Calculated properties

According to r2SCAN+rVV10, an inhibitor layer of aniline (bound by aniline + Cl* → C6H6N* + HCl) on α-cristobalite SiO2(101) with 4.9 Cl per nm² (1.63 nm² cell, 0.6 molecules per nm²) (remark: this layer may not form) has a mean length of the N-Si bonds to the surface of 1.69 Å, a mean Bader charge of a molecule's largest adsorbed fragment of -0.79 e and a change in the cell's dipole moment from the uninhibited surface (positive if its positive end points outward) of 0.12 e Å.